Calculated properties

We ran r2SCAN+rVV10 on a slab model of the tetragonal ZrO₂ (001) surface (P42/nmc, free-standing, 6 cation layers) (3.6 × 3.6 × 5.2 Å cell setting, +1.5% equibiaxial strain, adsorbate-free) (remark: not checked against measurements) and found that its bulk energy difference ΔE (equally strained parent crystal minus unstrained monoclinic P21/c) is 88.1 meV per cation.
When a free-standing (001) film of 6 cation layers cut from polar orthorhombic (Pca21) HfO2 (polar axis c, at +1.5% biaxial strain, bare, faces named by its polarization as cut) is calculated with LDA on r2SCAN+rVV10 geometries (remark: not checked against measurements), the bulk energy difference ΔE (equally strained parent crystal minus unstrained monoclinic P21/c) is 92.3 meV per cation.
We ran PBEsol on r2SCAN+rVV10 geometries on a free-standing (110) film of 6 cation layers cut from tetragonal (P42/nmc) Hf0.5Zr0.5O2 (indexed on a 3.6 × 3.6 × 5.2 Å cell, Hf and Zr in alternate planes, at -1.5% biaxial strain, bare) (remark: not checked against measurements) and found that its bulk energy difference ΔE (equally strained parent crystal minus unstrained monoclinic P21/c) is 122.4 meV per cation.